crystal; system; functional; C_Q(¹¹B) [MHz]; η_Q; Voronoi atomic spin population ρ [electrons]; s contribution to the site's PAW-sphere spin magnetisation [electrons]; l = 1 component of the spin population in the atom's PAW sphere [electrons]
zinc-blende boron nitride; C_N-S_N, charge +1, spin 1/2, about Cs symmetry, nucleus: B with 3 N at 1.56 to 1.59 Å and 1 C at 1.57 Å, 1.57 Å from the atom with the most spin, mean of 2 alike; HSE06; -1.29; 0.34; -0.003; -0.003; -0.008